Calculated properties

r2SCAN+rVV10 run on orthorhombic K3InP2 [No. 72], neutral vacancy on the K sublattice, site 4a at 0 0 0.25, K-rich finished: formation energy = 1.8 eV
r2SCAN+rVV10 run on monoclinic La6Ge2PS3 [No. 12], neutral vacancy on the La sublattice, site 4i at 0.5 0 0.75, La-rich finished: formation energy = 4.9 eV
r2SCAN+rVV10 run on tetragonal ordered InSb0.5As0.5 [No. 115], neutral vacancy on the Sb sublattice, Sb-rich finished: formation energy = 2.2 eV
r2SCAN run on orthorhombic TiRu3O8 [No. 71], neutral vacancy on the Ru sublattice, site 4f at 0.26 0.5 0, Ru-rich finished: formation energy = 3.6 eV
r2SCAN run on Ti3NiAl2O [Fd-3m], neutral Al vacancy, Al-rich finished: formation energy = 3.3 eV
r2SCAN run on trigonal SrBi2O6 [No. 162], neutral vacancy on the O sublattice, O-rich finished: formation energy = 1.9 eV
r2SCAN run on triclinic Zr4Ni2H9 [No. 2], neutral vacancy on the H sublattice, site 2i at 0.37 0.62 0.38, H-rich finished: formation energy = 0.6 eV
r2SCAN run on hexagonal Mg3Ir [No. 194], neutral vacancy on the Ir sublattice, Ir-rich finished: formation energy = 1.7 eV
r2SCAN+U run on delafossite palladium cobalt oxide [No. 166], neutral vacancy on the Pd sublattice, Pd-rich finished: formation energy = 1.7 eV
r2SCAN run on tetragonal Cr5B2P [No. 140], neutral vacancy on the P sublattice, P-rich finished: formation energy = 4.2 eV
r2SCAN run on HfReSi [P-62m], neutral Re vacancy, Re-rich finished: formation energy = 2.6 eV
r2SCAN run on Pt2B [P63/mmc], neutral Pt vacancy, Pt-rich (remark: Another defect let the crystal relax to a form that is 26 meV per atom lower, so the crystal is unstable at 0 K, and these numbers are for the undistorted form) finished: formation energy = 1.0 eV
r2SCAN run on hexagonal ZrAuGa [No. 194], neutral vacancy on the Ga sublattice, Ga-rich finished: formation energy = 1.8 eV
r2SCAN+U run on tetragonal Mg14CoMnO16 [No. 123], neutral vacancy on the Mg sublattice, site 2e at 0 0.5 0.5, Mg-rich finished: formation energy = 4.5 eV
r2SCAN run on trigonal ordered Cd0.25Zn0.75O [No. 156], neutral vacancy on the Cd sublattice, Cd-rich finished: formation energy = 4.6 eV
r2SCAN+rVV10 run on monoclinic ordered Cd0.5Zn0.5Te0.25Se0.75 [No. 5], neutral vacancy on the Cd sublattice, Cd-rich finished: formation energy = 3.2 eV
r2SCAN run on orthorhombic Ti3SnO8 [No. 71], neutral vacancy on the O sublattice, site 4j at 0.5 0 0.31, O-rich finished: formation energy = 3.9 eV
r2SCAN+U run on BaSrFe4O8 [P-31m], neutral Fe vacancy, Fe-rich finished: formation energy = 7.5 eV
r2SCAN run on tetragonal Mo2FeB2 (molybdenum iron boride) [No. 127], neutral vacancy on the B sublattice, B-rich finished: formation energy = 1.7 eV
r2SCAN run on B20 PtAl [P213], neutral Al vacancy, Al-rich finished: formation energy = 3.2 eV
r2SCAN run on orthorhombic Sc4HfN5 [No. 71], neutral vacancy on the Sc sublattice, site 4i at 0 0 0.4, Sc-rich finished: formation energy = 4.9 eV
r2SCAN+rVV10 run on 3R-NbS2 [R3m], neutral Nb vacancy, Nb-rich finished: formation energy = 6.0 eV
r2SCAN run on orthorhombic HfTi3Se [No. 62], neutral vacancy on the Ti sublattice, site 4c at 0.42 0.25 0.72, Ti-rich finished: formation energy = 1.5 eV
r2SCAN run on tetragonal ordered Ba0.75Sr0.25TiO3 [No. 107], neutral vacancy on the Ti sublattice, Ti-rich finished: formation energy = 13.7 eV